Relaxed structures from a DFT study of these cases:
- a 2-atom Re cluster on monolayer MoSe2
- a single Re adatom on monolayer MoSe2
- a 3-atom Re cluster on monolayer MoSe2
- a 4-atom Re cluster on monolayer MoSe2
- a 5-atom Re cluster on monolayer MoSe2
- a 6-atom Re cluster on monolayer MoSe2

They can include metastable forms and reference structures, such as a clean host or a free molecule. Learned potentials proposed many of the starting structures, and made any amorphous part.

A slab (Mo16ReSe32, net moment 3 μB), relaxed in r2SCAN+rVV10:
49
Lattice="13.2152 0 0 6.6076 11.4447 0 0 0 21.8" pbc="T T F"
Se 1.635 0.962 1.956
Se 4.962 0.957 1.954
Se 8.26 0.977 1.989
Se 11.553 0.97 1.978
Se 3.291 3.814 1.968
Se 9.885 3.832 2.028
Se 13.195 3.815 1.977
Se 4.989 6.656 2.045
Se 11.541 6.664 1.991
Se 14.879 6.669 1.975
Se 6.604 9.545 1.974
Se 9.91 9.527 1.957
Se 13.224 9.532 1.972
Se 16.532 9.529 1.976
Se 6.606 3.847 2.069
Se 8.227 6.659 2.079
Mo 3.299 0.003 3.598
Mo 13.209 0.009 3.63
Mo 4.901 2.84 3.635
Mo 14.856 2.862 3.628
Mo 3.29 5.683 3.643
Mo 13.219 5.724 3.63
Mo 4.982 8.613 3.648
Mo 8.254 8.64 3.643
Mo 11.566 8.586 3.63
Mo 14.877 8.578 3.631
Mo 13.215 11.442 3.628
Mo 16.519 11.44 3.63
Mo 8.268 2.849 3.692
Mo 11.553 2.866 3.654
Mo 6.605 5.716 3.735
Mo 9.927 5.722 3.697
Se 4.926 0.915 5.274
Se 8.27 0.905 5.304
Se 1.652 0.954 5.272
Se 11.561 0.952 5.293
Se 3.276 3.796 5.308
Se 9.918 3.81 5.343
Se 13.216 3.817 5.292
Se 11.614 6.691 5.306
Se 14.861 6.672 5.289
Se 13.221 9.535 5.284
Se 16.518 9.545 5.291
Se 6.609 9.57 5.311
Se 9.934 9.586 5.277
Se 4.861 6.729 5.422
Se 6.539 3.509 5.506
Se 8.506 6.898 5.525
Re 6.739 5.656 6.413

A slab (Mo16ReSe32, net moment 1 μB), relaxed in r2SCAN+rVV10:
49
Lattice="13.2152 0 0 6.6076 11.4447 0 0 0 21.8" pbc="T T F"
Se 1.697 0.964 1.923
Se 13.247 3.849 1.923
Se 9.826 3.866 1.866
Se 8.232 6.66 1.925
Se 11.569 6.686 1.948
Se 6.61 9.438 1.866
Se 9.923 9.537 1.948
Se 4.973 0.963 1.959
Se 8.262 0.966 1.953
Se 3.274 3.797 2.007
Se 6.579 3.806 1.977
Se 4.934 6.656 1.977
Se 14.883 6.686 1.959
Se 16.531 9.533 1.953
Se 13.242 9.553 1.967
Se 11.599 0.974 2.136
Mo 3.329 0.006 3.608
Mo 6.613 0.022 3.623
Mo 4.942 2.846 3.64
Mo 8.262 2.878 3.622
Mo 11.49 3.107 3.563
Mo 6.601 5.719 3.619
Mo 9.875 5.739 3.584
Mo 13.233 5.742 3.607
Mo 16.499 5.718 3.64
Mo 8.256 8.544 3.584
Mo 4.971 8.577 3.622
Mo 11.575 8.591 3.598
Mo 14.889 8.577 3.623
Mo 6.784 11.258 3.564
Mo 14.817 2.833 3.651
Mo 16.45 11.405 3.656
Re 11.739 1.055 4.935
Se 11.552 6.69 5.246
Se 9.918 9.521 5.246
Se 1.665 0.903 5.296
Se 4.96 0.943 5.295
Se 8.267 0.972 5.304
Se 3.275 3.799 5.292
Se 6.597 3.816 5.282
Se 9.872 3.873 5.293
Se 13.178 3.852 5.296
Se 4.951 6.667 5.282
Se 8.256 6.674 5.268
Se 14.86 6.685 5.295
Se 6.638 9.475 5.293
Se 13.222 9.541 5.267
Se 16.538 9.534 5.304
Se 11.6 0.974 7.183

A slab (Mo16ReSe32, net moment 3 μB), relaxed in PBEsol:
49
Lattice="13.0708 0 0 6.5354 11.3196 0 0 0 21.5617" pbc="T T F"
Se 4.909 0.949 1.907
Se 1.615 0.953 1.91
Se 8.169 0.968 1.942
Se 11.428 0.959 1.932
Se 3.257 3.773 1.921
Se 13.051 3.773 1.931
Se 11.413 6.591 1.944
Se 14.718 6.597 1.93
Se 6.532 9.439 1.927
Se 9.801 9.422 1.91
Se 13.079 9.428 1.927
Se 16.352 9.423 1.932
Se 6.535 3.812 2.02
Se 9.776 3.791 1.98
Se 4.942 6.58 2.003
Se 8.132 6.582 2.028
Mo 3.262 0.003 3.556
Mo 6.534 -0.001 3.588
Mo 13.065 0.007 3.59
Mo 4.851 2.813 3.595
Mo 8.175 2.82 3.65
Mo 11.427 2.836 3.614
Mo 14.695 2.831 3.588
Mo 3.256 5.62 3.606
Mo 13.074 5.662 3.589
Mo 4.928 8.518 3.61
Mo 8.162 8.541 3.602
Mo 11.437 8.491 3.589
Mo 14.714 8.484 3.593
Mo 16.338 11.315 3.59
Mo 6.538 5.651 3.704
Mo 9.815 5.66 3.653
Se 1.635 0.944 5.238
Se 4.872 0.905 5.24
Se 9.825 9.482 5.244
Se 8.179 0.897 5.27
Se 11.435 0.941 5.259
Se 3.244 3.756 5.276
Se 9.807 3.77 5.308
Se 13.072 3.776 5.258
Se 11.485 6.618 5.272
Se 14.697 6.599 5.257
Se 13.075 9.432 5.251
Se 16.336 9.443 5.259
Se 6.538 9.461 5.279
Se 4.802 6.659 5.382
Se 6.466 3.456 5.473
Se 8.425 6.831 5.49
Re 6.664 5.595 6.374

A slab (Mo16ReSe32, net moment 3 μB), relaxed in rev-vdW-DF2:
49
Lattice="13.2148 0 0 6.6074 11.4444 0 0 0 21.7994" pbc="T T F"
Se 1.635 0.962 1.939
Se 4.963 0.96 1.939
Se 9.909 9.526 1.941
Se 8.259 0.979 1.974
Se 11.553 0.97 1.961
Se 3.295 3.813 1.952
Se 9.883 3.833 2.013
Se 13.195 3.815 1.96
Se 4.99 6.656 2.028
Se 11.539 6.664 1.975
Se 14.879 6.67 1.958
Se 6.606 9.542 1.957
Se 13.223 9.532 1.956
Se 16.531 9.529 1.959
Se 6.607 3.851 2.054
Se 8.225 6.657 2.062
Mo 3.298 0.004 3.597
Mo 13.209 0.007 3.628
Mo 4.905 2.842 3.638
Mo 14.857 2.862 3.626
Mo 3.29 5.683 3.643
Mo 13.219 5.724 3.628
Mo 4.981 8.613 3.647
Mo 8.253 8.636 3.645
Mo 11.565 8.585 3.629
Mo 14.876 8.578 3.63
Mo 13.214 11.442 3.627
Mo 16.518 11.44 3.629
Mo 8.266 2.85 3.693
Mo 11.553 2.867 3.653
Mo 6.605 5.716 3.737
Mo 9.924 5.723 3.697
Se 4.925 0.913 5.29
Se 8.271 0.904 5.319
Se 1.651 0.955 5.286
Se 11.561 0.951 5.307
Se 3.278 3.798 5.324
Se 13.216 3.817 5.306
Se 11.614 6.691 5.32
Se 14.859 6.672 5.304
Se 13.22 9.535 5.299
Se 16.516 9.546 5.306
Se 6.609 9.567 5.326
Se 9.935 9.588 5.293
Se 9.917 3.81 5.359
Se 4.853 6.733 5.433
Se 6.54 3.494 5.533
Se 8.519 6.904 5.551
Re 6.737 5.657 6.421

A slab (Mo16Re2Se32, net moment 2 μB), relaxed in r2SCAN+rVV10:
50
Lattice="13.2152 0 0 6.6076 11.4447 0 0 0 21.8" pbc="T T F"
Se 1.659 0.946 1.98
Se 4.96 0.954 1.997
Se 8.262 0.955 2.003
Se 11.563 0.955 2.016
Se 3.31 3.818 1.993
Se 6.61 3.815 2
Se 9.913 3.814 2.016
Se 13.206 3.81 2.019
Se 4.958 6.677 2.004
Se 8.263 6.677 1.996
Se 11.56 6.686 1.98
Se 14.872 6.68 1.993
Se 6.61 9.54 1.996
Se 9.913 9.538 1.994
Se 13.217 9.54 1.997
Se 16.52 9.54 2
Mo 0.025 0.002 3.648
Mo 1.667 2.83 3.639
Mo 9.925 5.743 3.648
Mo 13.196 5.751 3.639
Mo 3.304 0.001 3.651
Mo 6.606 -0.001 3.656
Mo 4.957 2.86 3.653
Mo 8.249 2.856 3.664
Mo 11.554 2.856 3.679
Mo 6.612 5.721 3.657
Mo 16.516 5.721 3.657
Mo 4.957 8.588 3.658
Mo 8.261 8.585 3.651
Mo 11.564 8.583 3.651
Mo 14.867 8.585 3.653
Mo 16.509 11.438 3.664
Se 11.552 0.92 5.338
Se 1.661 0.951 5.323
Se 4.953 0.951 5.31
Se 8.254 0.951 5.328
Se 3.301 3.807 5.307
Se 6.597 3.817 5.317
Se 9.877 3.822 5.338
Se 13.227 3.822 5.327
Se 4.957 6.677 5.311
Se 8.264 6.685 5.31
Se 11.566 6.685 5.323
Se 14.859 6.678 5.307
Se 6.618 9.537 5.31
Se 9.914 9.539 5.307
Se 13.211 9.536 5.31
Se 16.516 9.527 5.317
Re 10.838 2.443 7.39
Re 12.636 3.482 7.661

A slab (Mo16Re2Se32), relaxed in r2SCAN+rVV10:
50
Lattice="13.2152 0 0 6.6076 11.4447 0 0 0 21.8" pbc="T T F"
Se 1.649 0.955 1.985
Se 4.956 0.954 1.974
Se 8.267 0.963 1.979
Se 11.555 0.954 1.986
Se 3.3 3.821 1.986
Se 6.601 3.825 1.984
Se 9.906 3.818 1.978
Se 13.21 3.822 1.986
Se 4.938 6.686 2.011
Se 8.247 6.677 1.984
Se 11.56 6.666 1.98
Se 6.6 9.537 1.986
Se 9.911 9.537 1.974
Se 14.858 6.689 2.062
Se 13.258 9.513 2.051
Se 16.502 9.538 2.062
Mo 6.619 0.037 3.63
Mo 13.213 0.001 3.644
Mo 4.951 2.857 3.637
Mo 8.256 2.869 3.639
Mo 11.559 2.864 3.639
Mo 14.865 2.862 3.644
Mo 6.601 5.726 3.65
Mo 9.903 5.722 3.639
Mo 8.26 8.589 3.638
Mo 11.537 8.556 3.631
Mo 9.915 11.442 3.636
Mo 9.912 0.04 3.664
Mo 3.3 5.691 3.675
Mo 13.182 5.702 3.666
Mo 4.98 8.602 3.675
Mo 14.899 8.564 3.745
Se 1.656 0.951 5.295
Se 4.955 0.956 5.297
Se 8.246 0.983 5.316
Se 11.58 0.981 5.309
Se 3.312 3.776 5.314
Se 6.603 3.816 5.297
Se 9.903 3.82 5.296
Se 13.2 3.785 5.31
Se 4.96 6.673 5.326
Se 8.257 6.679 5.297
Se 11.532 6.673 5.317
Se 6.644 9.55 5.314
Se 9.908 9.537 5.298
Se 13.167 9.566 5.309
Se 14.855 6.507 5.406
Se 16.658 9.633 5.407
Re 15.473 8.231 7.058
Re 13.731 9.236 7.693

A slab (Mo16Re2Se32), relaxed in r2SCAN+rVV10:
50
Lattice="13.2152 0 0 6.6076 11.4447 0 0 0 21.8" pbc="T T F"
Se 3.296 3.826 1.937
Se 13.223 3.826 1.937
Se 1.652 0.923 1.958
Se 4.962 0.909 1.968
Se 11.557 0.909 1.968
Se 6.615 3.81 2.031
Se 9.905 3.81 2.031
Se 4.962 6.684 1.995
Se 8.259 6.652 2.039
Se 11.557 6.683 1.995
Se 14.867 6.7 1.988
Se 6.616 9.504 2
Se 9.903 9.504 2
Se 13.221 9.561 2.015
Se 16.514 9.561 2.015
Se 8.259 1.024 2.083
Mo 4.899 2.817 3.589
Mo 11.62 2.817 3.589
Mo 1.652 2.855 3.591
Mo 13.217 5.723 3.633
Mo 16.517 5.723 3.633
Mo 6.611 11.427 3.634
Mo 9.908 11.427 3.633
Mo 6.59 0.018 3.682
Mo 9.929 0.018 3.682
Mo 8.26 2.939 3.737
Mo 6.573 5.723 3.683
Mo 9.945 5.722 3.683
Mo 8.259 8.573 3.678
Mo 11.57 8.586 3.662
Mo 14.867 8.597 3.665
Mo 18.165 8.586 3.663
Se 1.652 0.958 5.27
Se 4.915 0.952 5.305
Se 11.604 0.952 5.306
Se 3.268 3.798 5.263
Se 13.252 3.798 5.263
Se 4.92 6.691 5.325
Se 11.599 6.691 5.325
Se 14.867 6.667 5.296
Se 6.604 9.542 5.318
Se 9.915 9.542 5.318
Se 13.216 9.544 5.327
Se 16.518 9.544 5.327
Se 8.26 0.989 5.383
Se 6.391 3.828 5.363
Se 10.128 3.828 5.362
Se 8.259 6.649 5.384
Re 8.26 3.583 6.878
Re 8.261 5.556 7.7

A slab (Mo16Re2Se32, net moment 2 μB), relaxed in r2SCAN+rVV10:
50
Lattice="13.2152 0 0 6.6076 11.4447 0 0 0 21.8" pbc="T T F"
Se 4.977 0.942 2.041
Se 8.239 0.942 2.04
Se 1.657 0.955 1.988
Se 11.558 0.954 1.988
Se 3.307 3.811 1.99
Se 6.608 3.822 1.983
Se 9.909 3.811 1.99
Se 13.215 3.815 1.993
Se 4.959 6.677 1.988
Se 8.257 6.677 1.988
Se 11.566 6.679 1.988
Se 14.864 6.68 1.988
Se 6.607 9.534 1.988
Se 9.905 9.534 1.98
Se 16.526 9.534 1.983
Se 13.215 9.562 2.041
Mo 1.654 2.86 3.647
Mo 4.98 2.883 3.648
Mo 8.235 2.882 3.649
Mo 11.56 2.858 3.647
Mo 3.306 5.725 3.639
Mo 9.908 5.724 3.639
Mo 13.215 5.724 3.647
Mo 8.261 8.583 3.649
Mo 11.531 8.594 3.647
Mo 14.898 8.592 3.648
Mo 6.607 11.442 3.638
Mo 9.903 11.412 3.647
Mo 16.526 11.414 3.649
Mo 6.608 0 3.72
Mo 6.607 5.721 3.652
Mo 4.954 8.583 3.65
Se 1.641 0.948 5.296
Se 11.575 0.947 5.298
Se 3.304 3.829 5.297
Se 6.607 3.819 5.327
Se 9.911 3.828 5.298
Se 13.215 3.815 5.301
Se 4.955 6.675 5.303
Se 8.261 6.676 5.303
Se 11.553 6.67 5.297
Se 14.879 6.67 5.298
Se 6.608 9.539 5.301
Se 9.906 9.534 5.324
Se 16.523 9.534 5.324
Se 4.882 0.996 5.397
Se 8.334 0.996 5.399
Se 13.216 9.454 5.398
Re 6.608 0.001 6.801
Re 13.221 11.441 8.958

A slab (Mo16Re2Se32, net moment 2 μB), relaxed in r2SCAN+rVV10:
50
Lattice="13.2152 0 0 6.6076 11.4447 0 0 0 21.8" pbc="T T F"
Se 8.284 0.968 1.92
Se 11.598 0.954 1.908
Se 6.506 3.827 1.864
Se 9.929 3.844 1.908
Se 4.921 6.656 1.91
Se 8.259 6.676 1.928
Se 16.479 9.444 1.864
Se 6.607 9.537 1.928
Se 9.914 9.539 1.946
Se 1.673 0.935 1.962
Se 5.011 0.922 2.021
Se 3.268 3.785 1.952
Se 13.195 3.803 1.98
Se 11.557 6.704 1.962
Se 14.823 6.66 1.952
Se 13.215 9.601 2.021
Mo 8.216 2.958 3.508
Mo 16.582 11.359 3.508
Mo 11.525 2.839 3.615
Mo 14.851 2.84 3.626
Mo 4.945 2.877 3.621
Mo 6.579 5.72 3.561
Mo 9.903 5.718 3.594
Mo 13.188 5.719 3.625
Mo 16.494 5.708 3.59
Mo 8.255 8.581 3.595
Mo 11.525 8.609 3.623
Mo 14.875 8.566 3.621
Mo 18.155 8.56 3.561
Mo 9.915 11.399 3.623
Mo 19.815 11.44 3.594
Mo 6.747 0.081 3.664
Se 6.591 3.834 5.226
Se 4.942 6.668 5.232
Se 8.232 6.669 5.234
Se 6.587 9.517 5.234
Se 16.528 9.513 5.226
Se 1.641 0.927 5.274
Se 11.509 0.94 5.3
Re 8.836 1.287 5.329
Se 3.279 3.823 5.267
Se 9.872 3.775 5.3
Se 13.185 3.797 5.273
Se 11.534 6.68 5.274
Se 14.862 6.65 5.267
Se 9.889 9.524 5.3
Se 4.959 0.998 5.373
Se 13.255 9.518 5.373
Re 7.036 0.247 6.41
Se 8.682 1.198 7.831

A slab (Mo16Re2Se32), relaxed in PBEsol:
50
Lattice="13.0708 0 0 6.5354 11.3196 0 0 0 21.5617" pbc="T T F"
Se 1.634 0.908 1.917
Se 4.906 0.895 1.927
Se 11.432 0.895 1.927
Se 3.257 3.786 1.892
Se 13.081 3.786 1.892
Se 4.902 6.616 1.943
Se 11.436 6.616 1.943
Se 14.705 6.631 1.942
Se 8.169 1.012 2.034
Se 6.538 3.767 1.975
Se 9.8 3.767 1.975
Se 8.169 6.593 1.983
Se 6.548 9.398 1.966
Se 9.79 9.398 1.966
Se 13.076 9.458 1.973
Se 16.333 9.458 1.973
Mo 11.495 2.786 3.55
Mo 6.522 0.019 3.646
Mo 9.816 0.019 3.646
Mo 1.634 2.821 3.552
Mo 4.843 2.786 3.55
Mo 6.507 5.661 3.628
Mo 9.831 5.661 3.628
Mo 13.074 5.659 3.592
Mo 16.335 5.66 3.592
Mo 11.445 8.491 3.626
Mo 14.705 8.504 3.627
Mo 17.964 8.491 3.626
Mo 6.539 11.303 3.601
Mo 9.799 11.303 3.601
Mo 8.169 2.907 3.684
Mo 8.169 8.473 3.658
Se 1.634 0.951 5.245
Se 3.231 3.758 5.231
Se 13.108 3.758 5.231
Se 4.865 0.947 5.276
Se 11.473 0.947 5.275
Se 6.318 3.789 5.309
Se 10.02 3.788 5.309
Se 8.169 6.543 5.328
Se 4.871 6.612 5.288
Se 11.468 6.612 5.288
Se 14.705 6.593 5.263
Se 6.525 9.438 5.294
Se 9.813 9.438 5.294
Se 13.073 9.44 5.298
Se 16.337 9.44 5.298
Se 8.169 0.994 5.351
Re 8.169 3.617 6.813
Re 8.169 5.56 7.619

A slab (Mo16Re2Se32), relaxed in rev-vdW-DF2:
50
Lattice="13.2148 0 0 6.6074 11.4444 0 0 0 21.7994" pbc="T T F"
Se 3.294 3.824 1.937
Se 13.224 3.824 1.936
Se 1.651 0.93 1.955
Se 4.959 0.917 1.959
Se 11.56 0.917 1.959
Se 8.259 1.002 2.044
Se 6.607 3.811 2.009
Se 9.911 3.811 2.009
Se 4.957 6.682 1.979
Se 8.259 6.67 2.013
Se 11.561 6.683 1.979
Se 14.867 6.695 1.977
Se 6.611 9.515 1.986
Se 9.908 9.514 1.986
Se 13.218 9.552 1.998
Se 16.515 9.553 1.998
Mo 4.906 2.822 3.601
Mo 11.612 2.822 3.601
Mo 1.652 2.855 3.609
Mo 13.218 5.721 3.639
Mo 16.516 5.721 3.639
Mo 6.607 11.433 3.642
Mo 9.911 11.433 3.641
Mo 6.597 0.012 3.677
Mo 9.922 0.012 3.677
Mo 8.259 2.91 3.711
Mo 6.585 5.727 3.673
Mo 9.933 5.727 3.673
Mo 8.259 8.59 3.678
Mo 11.568 8.583 3.665
Mo 14.867 8.592 3.665
Mo 18.165 8.583 3.664
Se 1.652 0.958 5.299
Se 4.928 0.954 5.325
Se 11.59 0.954 5.325
Se 3.276 3.801 5.293
Se 13.242 3.801 5.292
Se 4.929 6.684 5.34
Se 11.59 6.684 5.34
Se 14.866 6.667 5.318
Se 6.598 9.546 5.338
Se 9.92 9.547 5.338
Se 13.217 9.541 5.343
Se 16.517 9.541 5.342
Se 8.259 0.98 5.377
Se 6.453 3.82 5.364
Se 10.066 3.82 5.364
Se 8.259 6.668 5.351
Re 8.259 3.87 7.011
Re 8.259 5.843 7.722

A slab (Mo16Re2Se32, net moment 2 μB), relaxed in PBEsol:
50
Lattice="13.0708 0 0 6.5354 11.3196 0 0 0 21.5617" pbc="T T F"
Se 1.638 0.943 1.941
Se 11.433 0.943 1.941
Se 3.27 3.77 1.942
Se 6.535 3.781 1.935
Se 9.801 3.77 1.942
Se 13.071 3.773 1.946
Se 4.906 6.605 1.943
Se 8.165 6.605 1.943
Se 11.439 6.607 1.942
Se 14.703 6.607 1.941
Se 6.535 9.428 1.943
Se 9.797 9.43 1.935
Se 16.345 9.429 1.936
Se 4.924 0.93 1.995
Se 8.147 0.93 1.994
Se 13.071 9.46 1.995
Mo 1.638 2.827 3.606
Mo 11.432 2.827 3.606
Mo 4.924 2.852 3.608
Mo 8.146 2.851 3.608
Mo 3.27 5.661 3.599
Mo 6.535 5.657 3.612
Mo 9.801 5.661 3.599
Mo 13.071 5.665 3.606
Mo 8.172 8.491 3.611
Mo 11.406 8.499 3.609
Mo 14.735 8.498 3.609
Mo 17.97 8.491 3.612
Mo 6.535 11.317 3.599
Mo 9.795 11.289 3.609
Mo 16.346 11.289 3.609
Mo 6.535 0.001 3.683
Se 1.622 0.937 5.265
Se 11.449 0.937 5.265
Se 3.267 3.787 5.265
Se 6.535 3.775 5.293
Se 9.803 3.786 5.265
Se 13.07 3.773 5.266
Se 4.9 6.602 5.27
Se 8.171 6.603 5.27
Se 11.426 6.596 5.265
Se 14.716 6.596 5.265
Se 6.536 9.434 5.269
Se 9.801 9.432 5.293
Se 16.341 9.432 5.293
Se 4.821 0.99 5.356
Se 8.249 0.989 5.357
Se 13.071 9.342 5.357
Re 6.533 0.002 6.782
Re 6.529 0.006 8.918

A slab (Mo16Re2Se32, net moment 2 μB), relaxed in rev-vdW-DF2:
50
Lattice="13.2148 0 0 6.6074 11.4444 0 0 0 21.7994" pbc="T T F"
Se 4.976 0.942 2.025
Se 8.239 0.942 2.025
Se 1.656 0.954 1.972
Se 11.558 0.954 1.972
Se 3.306 3.811 1.973
Se 6.607 3.823 1.965
Se 9.909 3.811 1.973
Se 13.215 3.815 1.978
Se 4.959 6.678 1.973
Se 8.256 6.678 1.973
Se 11.565 6.68 1.972
Se 14.865 6.68 1.972
Se 6.608 9.533 1.973
Se 9.904 9.533 1.965
Se 16.526 9.533 1.965
Se 13.215 9.561 2.026
Mo 1.656 2.858 3.647
Mo 4.979 2.884 3.648
Mo 8.236 2.884 3.648
Mo 11.558 2.858 3.647
Mo 3.306 5.724 3.639
Mo 9.909 5.724 3.639
Mo 13.215 5.728 3.647
Mo 11.531 8.592 3.648
Mo 14.899 8.592 3.648
Mo 6.607 11.442 3.639
Mo 9.903 11.412 3.648
Mo 16.527 11.412 3.648
Mo 6.607 0 3.721
Mo 6.607 5.72 3.651
Mo 8.261 8.584 3.652
Mo 18.169 8.584 3.651
Se 1.64 0.947 5.315
Se 11.574 0.947 5.315
Se 3.304 3.828 5.314
Se 6.607 3.819 5.342
Se 9.911 3.828 5.314
Se 13.215 3.815 5.316
Se 4.954 6.675 5.319
Se 8.261 6.675 5.319
Se 11.551 6.67 5.315
Se 14.879 6.67 5.315
Se 6.607 9.539 5.319
Se 9.907 9.535 5.342
Se 16.523 9.534 5.342
Se 4.877 0.999 5.407
Se 8.337 0.999 5.407
Se 13.215 9.448 5.407
Re 6.606 0.001 6.852
Re 6.603 0.004 8.995

A slab (Mo16Re3Se32, net moment 1 μB), relaxed in r2SCAN+rVV10:
51
Lattice="13.2152 0 0 6.6076 11.4447 0 0 0 21.8" pbc="T T F"
Se 8.293 0.988 1.94
Se 13.203 9.49 1.942
Se 16.54 9.525 1.948
Se 1.658 0.958 2.013
Se 11.581 0.967 1.954
Se 3.303 3.807 2.013
Se 9.877 3.833 2.008
Se 13.198 3.825 1.974
Se 4.974 6.672 1.974
Se 8.244 6.686 2.027
Se 11.531 6.698 2.01
Se 14.863 6.655 1.956
Se 6.62 9.523 1.974
Se 4.945 0.96 2.064
Se 6.571 3.799 2.054
Se 9.908 9.576 2.055
Mo 9.93 0 3.596
Mo 11.548 2.865 3.632
Mo 14.85 2.87 3.644
Mo 13.204 5.732 3.633
Mo 3.324 5.75 3.625
Mo 4.963 8.579 3.636
Mo 14.877 8.568 3.598
Mo 6.592 11.413 3.625
Mo 13.322 11.383 3.58
Mo 3.271 0.029 3.707
Mo 8.248 2.836 3.675
Mo 4.914 2.875 3.707
Mo 6.569 5.733 3.672
Mo 9.896 5.732 3.674
Mo 8.231 8.612 3.673
Mo 11.58 8.606 3.678
Se 8.323 0.915 5.289
Se 11.551 0.945 5.273
Se 9.91 3.808 5.313
Se 13.177 3.835 5.285
Se 4.935 6.694 5.322
Se 8.236 6.69 5.322
Se 11.569 6.68 5.314
Se 14.868 6.69 5.273
Se 6.581 9.547 5.323
Se 13.281 9.503 5.29
Se 16.519 9.539 5.259
Se 5.274 0.77 5.434
Se 1.545 0.999 5.371
Se 6.593 3.815 5.416
Se 3.211 3.883 5.372
Se 9.902 9.551 5.416
Re 3.378 0.307 6.759
Re 4.729 2.645 6.757
Re 4.051 1.477 8.583

A slab (Mo16Re3Se32, net moment 1 μB), relaxed in r2SCAN+rVV10:
51
Lattice="13.2152 0 0 6.6076 11.4447 0 0 0 21.8" pbc="T T F"
Se 11.53 6.595 1.842
Se 9.779 9.643 1.789
Se 4.987 0.949 1.947
Se 1.644 0.977 1.912
Se 11.543 0.956 1.93
Se 3.31 3.821 1.93
Se 6.612 3.798 1.932
Se 9.903 3.805 1.946
Se 13.202 3.775 1.868
Se 4.949 6.66 1.931
Se 8.255 6.66 1.904
Se 14.9 6.727 1.933
Se 6.569 9.541 1.897
Se 8.24 0.948 1.98
Se 13.254 9.54 1.975
Se 16.5 9.542 1.966
Mo 11.47 8.542 3.381
Mo 13.261 5.708 3.501
Mo 8.239 8.588 3.525
Mo 3.3 0.041 3.564
Mo 9.919 0.005 3.619
Mo 13.211 0.003 3.566
Mo 4.958 2.861 3.599
Mo 8.243 2.877 3.614
Mo 11.587 2.868 3.579
Mo 14.853 2.873 3.567
Mo 6.609 5.699 3.574
Mo 9.919 5.742 3.571
Mo 16.505 5.722 3.591
Mo 4.961 8.585 3.587
Mo 14.908 8.607 3.692
Mo 13.212 11.431 3.652
Se 9.911 9.524 5.128
Se 1.639 0.974 5.225
Se 11.59 0.965 5.244
Se 3.288 3.809 5.238
Se 13.209 3.864 5.216
Se 4.959 6.665 5.234
Se 6.622 9.542 5.216
Se 4.933 0.963 5.264
Se 8.272 0.984 5.276
Se 6.594 3.823 5.266
Se 9.953 3.826 5.254
Se 8.214 6.724 5.295
Se 14.864 6.673 5.336
Re 12.41 7.491 5.272
Se 16.602 9.552 5.29
Se 13.496 9.689 5.61
Re 10.417 6.175 6.334
Re 10.926 8.167 7.081
Se 11.449 6.301 8.576

A slab (Mo16Re3Se32, net moment 5 μB), relaxed in r2SCAN+rVV10:
51
Lattice="13.2152 0 0 6.6076 11.4447 0 0 0 21.8" pbc="T T F"
Se 1.655 0.956 1.993
Se 4.956 0.954 2.007
Se 8.258 0.955 2
Se 11.561 0.962 1.986
Se 3.303 3.815 1.999
Se 6.609 3.812 1.999
Se 9.91 3.814 1.99
Se 13.218 3.814 1.994
Se 4.962 6.671 2.009
Se 8.266 6.67 1.985
Se 11.564 6.679 1.994
Se 14.864 6.675 1.988
Se 6.603 9.534 2.026
Se 9.915 9.538 1.993
Se 13.215 9.537 1.999
Se 16.515 9.545 2.006
Mo 13.208 0.037 3.648
Mo 11.56 2.866 3.65
Mo 9.915 5.717 3.649
Mo 8.289 8.558 3.648
Mo 9.92 0.024 3.656
Mo 1.653 2.857 3.655
Mo 4.955 2.866 3.662
Mo 8.264 2.864 3.655
Mo 6.636 5.716 3.654
Mo 13.215 5.722 3.65
Mo 16.5 5.721 3.651
Mo 11.56 8.586 3.655
Mo 14.857 8.569 3.652
Mo 18.144 8.573 3.657
Mo 9.907 11.442 3.66
Mo 13.218 11.442 3.662
Se 1.652 0.959 5.318
Se 4.955 0.953 5.316
Se 8.261 0.96 5.319
Se 11.566 0.974 5.323
Se 3.298 3.814 5.316
Se 6.614 3.813 5.319
Se 9.916 3.818 5.314
Se 13.212 3.817 5.307
Se 4.955 6.635 5.334
Se 8.279 6.667 5.323
Se 11.563 6.672 5.308
Se 14.853 6.668 5.323
Se 6.627 9.55 5.305
Se 9.915 9.534 5.318
Se 13.212 9.533 5.317
Se 16.478 9.557 5.339
Re 4.962 7.243 7.735
Re 6.058 9.237 7.706
Re 16.991 9.239 7.74

A slab (Mo16Re3Se32, net moment 1 μB), relaxed in r2SCAN+rVV10:
51
Lattice="13.2152 0 0 6.6076 11.4447 0 0 0 21.8" pbc="T T F"
Se 1.649 0.947 2.017
Se 4.955 0.951 1.991
Se 8.252 0.958 1.993
Se 11.55 0.956 1.983
Se 3.302 3.822 2.019
Se 6.61 3.816 1.994
Se 9.915 3.815 1.997
Se 13.224 3.813 2.037
Se 4.961 6.682 1.985
Se 8.265 6.675 2.006
Se 11.569 6.675 2.002
Se 14.858 6.689 1.982
Se 6.608 9.53 1.987
Se 9.913 9.535 2
Se 13.207 9.54 1.996
Se 16.518 9.539 1.985
Mo 16.513 5.768 3.639
Mo 4.956 8.584 3.647
Mo 14.867 8.591 3.647
Mo 16.513 11.442 3.645
Mo 19.79 11.428 3.641
Mo 6.604 0.002 3.654
Mo 1.669 2.841 3.672
Mo 4.975 2.847 3.651
Mo 11.542 2.838 3.656
Mo 8.261 2.866 3.654
Mo 6.603 5.721 3.655
Mo 9.919 5.718 3.662
Mo 13.23 5.755 3.66
Mo 8.258 8.587 3.659
Mo 11.561 8.58 3.66
Mo 9.929 11.436 3.659
Se 1.635 0.886 5.34
Se 11.545 0.936 5.317
Se 4.965 0.951 5.326
Se 8.259 0.952 5.308
Se 6.615 3.815 5.315
Se 9.905 3.811 5.32
Se 13.202 3.816 5.332
Se 3.352 3.858 5.325
Se 4.954 6.685 5.31
Se 8.258 6.675 5.312
Se 11.565 6.68 5.322
Se 14.876 6.704 5.322
Se 6.598 9.534 5.312
Se 9.913 9.529 5.32
Se 13.219 9.54 5.311
Se 16.517 9.541 5.306
Re 1.757 1.422 7.686
Re 13.929 3.389 7.722
Re 2.94 3.58 7.693
